r2SCAN+rVV10 gives a cubic CdS(110)/TiNiSn(110) stack a work of separation of 2.12 J/m², a shortest distance across of 2.23 Å and an interface dipole of 0.309 eV.
r2SCAN+rVV10 predicts that F-43m ZnS(110) on Imma Ca3GeO(001) has a work of separation of 1.38 J/m², a shortest distance across of 2.25 Å and an interface dipole of 2.23 eV.
r2SCAN+rVV10 predicts that Cmcm Zr3AlN(001) on Fm-3m Au(111) has a work of separation of 3.30 J/m², a shortest distance across of 2.44 Å and a contact potential of -1.35 eV.
r2SCAN+rVV10 with HSE06 band edges gives the ZrSiSe/1L HfS2 contact (remark: this method failed a lab check: a barrier's change between two contacts, against spectra) an electron barrier of 0.281 eV and a hole barrier of 1.77 eV.